Calculated properties

Calculations on a Ga atom (bonded to 4 O; 2.75 Å from the defect) at interstitial H (charge -1; as H on metal; nearest metals Zn at 1.8 Å, In at 2.0 Å, In at 2.4 Å, Ga at 2.7 Å and Ga at 2.7 Å) in non-crystalline InGaZnO₄ formed by cooling at 3 kelvin per picosecond with HSE06 on r²SCAN geometries (remark: such values missed their lab check; a learned potential made the glass; usually not the lowest form at this charge) yield a ⁷¹Ga quadrupolar coupling constant C_Q of 19.6 MHz.